compound  space group  system  functional  remark  result
amorphous phase of Ru80C20  -  melt-quenched  r2SCAN on PBEsol geometries  not fully relaxed; a learned potential made the glass  approximate ruthenium share of the summed partial densities of states at the Fermi energy 98 %; approximate carbon share of the summed partial densities of states at the Fermi energy 2 %
nickel silicide NiSi  Pnma, orthorhombic  randomly distributed Si vacancies, 3.1 per 100 lattice sites, or 6% of the Si sites  r2SCAN on PBEsol geometries  a cell changed shape, which a film might not allow  estimated relative weight of Ni states in the Fermi-level PDOS 83 %; estimated relative weight of Si states in the Fermi-level PDOS 17 %
WSi2  I4/mmm  randomly placed interstitial C atoms, 12.2 per 100 lattice sites  r2SCAN on PBEsol geometries  the interstitials may not be on their most stable site; a cell changed shape, which a film might not allow  estimated relative weight of W states in the Fermi-level PDOS 78 %; estimated relative weight of Si states in the Fermi-level PDOS 16 %; estimated relative weight of C states in the Fermi-level PDOS 6 %
platinum silicide PtSi  Pnma, orthorhombic  O atoms dispersed at random in the lattice interstices, 6.0 per 100 lattice sites  r2SCAN on PBEsol geometries  the perfect host distorts too; many defects may have changed form on relaxing  estimated relative weight of Si states in the Fermi-level PDOS 21 %; estimated relative weight of Pt states in the Fermi-level PDOS 77 %; estimated relative weight of O states in the Fermi-level PDOS 3 %